Calculated properties

lithium aluminum iodide (I-4)
functional: r²SCAN+rVV10
formation enthalpy: -1.0 eV atom⁻¹

YSbTe (I4/mmm)
functional: DFT (PBEsol)
line resistivity at 8 nm linewidth and 300 K (square cross-section): 51.4 uOhm cm

bismuth(I) chloride (C2/m)
functional: r²SCAN+D4
mass density: 6.35 g/cm^3

ScNi2Pb intermetallic (Fm-3m)
functional: PET-OMAD, quasi-harmonic to first order (on a structure that the potential relaxed and DFT didn't)
α_L (directional avg., 300 K, ML potential): 18.3 ppm/°C
mean Grüneisen constant at 300 K using a machine-learned force field: 2.59
axial thermal expansivity along a at T = 300 K using a machine-learned force field: 18.3 ppm/°C
linear thermal expansion coefficient along the b axis at 300 K from a machine-learned potential: 18.3 ppm/°C
MLIP-predicted c-axis CTE at 300 K: 18.3 ppm/°C

SrSbSe2F (P4/nmm)
functional: r2SCAN meta-GGA
hyperbolic bandwidth: 0.16 eV
C*: 4
color coordinate L*: 75
colour coordinate a*: -4
b* (yellowness/blueness): 0.00
flat-surface absorptance averaged over the solar spectrum: 50 %

Li2Mg2AgGa5 intermetallic (P42/m)
functional: r2SCAN meta-GGA
computed energy band gap: 0.0 eV

RbOH·H2O (Cm)
functional: r2SCAN meta-GGA
clamped-ion dielectric permittivity ε(∞): 2.30
lowest zone-centre optical mode frequency: 111 cm⁻¹
maximum zone-center phonon frequency with LO-TO splitting: 3593 cm⁻¹

BaSrYSbO6 (F-43m)
functional: r2SCAN meta-GGA
ε_elec from r2SCAN: 3.81